Within B3LYP-D4/C-PCM with no outer waters, the [InF2(OH)(H2O)3] species in an aqueous medium (octahedral, singlet) is found to have a length of the shortest In–F bond of 2.054 Å, a length of the longest indium–fluorine bond of 2.074 Å, a d(In–OH) of 2.069 Å, a shortest bond distance between indium and an aqua ligand of 2.304 Å and a largest In–Ow bond distance of 2.326 Å.